Computed values

When FePtSi (#194) is calculated with r²SCAN, the mean density of states in a window of roughly ±0.2 eV centred on E_F is 0.647 states/eV per atom, the electron spin polarization in an energy window around E_F is -59.76 % and the highest spin magnetic moment among all atomic sites is 2.941 μ_B.

We ran GGA-PBEsol on Ir₇Ni (#225) (under uniaxial strain of +3% in the [110] direction, other dimensions fixed) and found that its average nearest-neighbor distance ⟨d_NN⟩ is 2.690 angstrom, its shortest bond length from Ni to its first coordination sphere is 2.690 angstrom and its longest Ni bond length in the first coordination shell is 2.770 angstrom.

We ran HSE on Li4SiGeS6 (Cm) (+1.5% biaxial strain in the (001) plane) and found that its calculated direct band gap is 2.433 eV, its strain energy E_s is 1.936 meV per atom and its ⟨σ_∥⟩ (tension positive) is 1.110 GPa.

When PbLa₂Nb₂O₉ (#139) is calculated with HSE, the calculated direct band gap is 3.356 eV.

When Sr₂MgReO₆ (#87) is calculated with LAK, the mean density of states in a window of roughly ±0.2 eV centred on E_F is 0.319 states/eV per atom, the electron spin polarization in an energy window around E_F is 100 % and the highest spin magnetic moment among all atomic sites is 0.935 μ_B.

When YCuGeS₃ (#11) is calculated with r²SCAN, the formation energy per atom is -1.14 eV per atom.

When ZrCrRh2 (Pmmm) is calculated with PET-OMat-S (machine-learned potential), the Debye temperature Θ_D from the average sound velocity is 352.4 K.

When Lu2Si2S7 (C2/m) is calculated with vdW-DF-C09 (remark: doubtful: it includes the strain energy of another functional's geometry), the formation energy per atom is -1.24 eV per atom.

When Mo3Co2NiSi3 (P3m1) (-2% uniaxial strain along [1-100]) is calculated with mBEEF, the mean density of states in a window of roughly ±0.2 eV centred on E_F is 0.540 states/eV per atom.

We ran evGW0@r2SCAN on Sr₃Y₂MoO₉ (#164) (with the lattice vectors of Ba₃Y₂MoO₉) and found that its calculated direct band gap is 4.005 eV.

When RbZnP (#187) is calculated with DFT-LDA, the volume per atom is 24.3 Å³/atom.

We ran MACE-MPA-0 (machine-learned potential) on W₄Mo₃ (#139) and found that its volume per atom is 15.9 Å³/atom.

When Sc₂GeTe (#164) is calculated with MACE-MPA-0 (machine-learned potential), the bulk modulus is 62 GPa.

When Cr2W5 (C2/m) is calculated with MACE-MPA-0 (machine-learned potential), the formation energy per atom is 0.06 eV per atom.

We ran GGA-PBEsol on W3Si4 (I4/mmm) and found that its bulk modulus is 246 GPa.

We ran DFT-LDA on carbon dioxide (CO₂) (#136) (at a pressure of 0.5 GPa) and found that its min. optical phonon freq. at Γ (imag. as negative) is 132.1 cm-1.